Simulation summary

With HSE12, we obtain for a (100)-oriented Y₂Zn₂Al surface in P4/mbm (10.4 Å thin film) a calculated band gap Eg of 0.00 eV.